First-principles data

AlPb2TaO6 (space group Pmm2), Va_O^{0} defect (site 4 of 5), 40-atom cell, chemical potentials of the pure elements by DFT-LDA (remark: doubtful: it includes the strain energy of another functional's geometry) => formation energy 6.24 eV
hexagonal RbMgF3, Va_Rb^{0} defect (site 1 of 2), 30-atom cell, chemical potentials of the pure elements by GGA-PBEsol => formation energy 6.59 eV
Heusler LiAg2In, Va_In^{0} defect, 32-atom cell, chemical potentials of the pure elements by MS2 (remark: doubtful: it includes the strain energy of another functional's geometry) => formation energy 1.87 eV
SrCaCu2O4 (space group P4/mmm), Va_Cu^{0} defect, 32-atom cell, chemical potentials of the pure elements by MACE-MPA-0 (machine-learned potential) => formation energy 1.03 eV